Computed values

According to r2SCAN+rVV10, rhombohedral AuPt$_{3}$Ca$_{2}$ (R-3m) has an atomic volume of 19.0 Å3/atom. According to LDA, tetragonal Pt$_{2}$TiMg (P4/mmm) (remark: doubtful) has a mean Fermi speed of 3.991 10⁵ m/s. At the r2SCAN+SOC level, monoclinic Au$_{2}$Pt (C2/m) (ε_[100] = +2.4%, uniaxial) (remark: doubtful) shows an energy relative to the unstrained structure of 1.770 meV atom⁻¹. According to OFR2, hexagonal Nb$_{3}$W$_{2}$C$_{5}$ (P-6m2) has a calculated energy gap of 0.00 eV. At the HSE06 level, rhombohedral SnNa$_{2}$GeBr$_{6}$ (R3) shows a calculated energy gap of 2.36 eV. At the PET-MAD-S 1.6 (machine-learned potential) level, trigonal MgZn$_{6}$Y$_{2}$ (P-3m1) shows a G$_{VRH}$ of 21.81 GPa, a Hill-averaged Young's modulus of 58.93 GPa, an elastic modulus C$_{11}$ of 90.24 GPa, an elastic modulus C$_{12}$ of 45.69 GPa, an elastic modulus C$_{13}$ of 54.31 GPa and an elastic modulus C$_{33}$ of 110.1 GPa. At the WC level, trigonal Si$_{3}$C (P3m1) (pressurized to 3 GPa) shows a calculated energy gap of 0.00 eV. According to GGA-PBEsol, In$_{2}$Ni$_{3}$Se$_{2}$ shandite (pressurized to 16 GPa) has a N(E) within ~0.2 eV of E$_{F}$ of 0.445 states/eV per atom. At the GGA-PBEsol level, rhombohedral AgBa$_{2}$O$_{2}$I (R-3m) shows an atomic volume of 27.7 Å3/atom. At the optPBE-vdW level, monoclinic Sc$_{2}$Cu$_{2}$SO$_{3}$ (Cm) (remark: doubtful) shows a conduction-band effective mass of 1.02 m₀. At the HSE06 level, trigonal Ni$_{2}$MnO$_{6}$ (P-31m) shows a maximum atom-resolved spin moment of 2.954 Bohr magnetons. According to HSE06, CsRbSn2Br6 (R32) has a highest Gamma-point phonon wavenumber of the calculated cell of 149.8 cm-1. According to DD-RSH-CAM, Mg2SeTe (I-42d) (at 1.5 GPa) has a calculated minimum direct band gap of 3.799 eV. At the WC level, trigonal GaTl$_{2}$AgF$_{6}$ (P-3m1) (remark: doubtful: it includes the strain energy of another functional's geometry) shows a ΔE$_{f}$ of -1.89 eV/atom. At the HSEsol level, tetragonal Zn$_{3}$RuFe$_{2}$ (P4/mmm) (at the lattice parameters of Fe$_{2}$RuAl$_{3}$) (remark: doubtful: it relaxed to a cell whose proportions differ from the given one's by over 8%) shows a calculated energy gap of 0.00 eV. According to r2SCAN+rVV10, MoW3S8 (P-6m2) (remark: without LO-TO splitting) has a maximum zone-center phonon frequency (no LO-TO splitting) of 452 cm-1.